Calculated properties

| Formula | Space group | Method | Volume [Å³/atom] |
|---|---|---|---|
| Ga3AlNP3 | No. 38 | r2SCAN | 18 |
| YLuLa2O6 | No. 164 | r2SCAN | 17 |